First-principles data

compound  space group  case  functional  remark  result
ordered In0.5Ga0.5N  Cm  Ga-site Sn (site 2 of 3), 1 in 9  DFT (PBE)  doubtful: it includes the strain energy of another functional's geometry  energy of substitution 1.44 eV
AlScY2O6 (11-20) surface  P-6m2  7.0 Å film  HSE03  -  ionization energy 5.95 eV
Si2GeN4  P1  -  PET-OMat-S (machine-learned potential)  -  E_mix (ref. Ge3N4 and Si3N4, both P31c) 5.262 meV/atom
3R-NbS2  -  nanosheet, 1 layer  PBE+D3(BJ)  -  heat of formation -1.08 eV per atom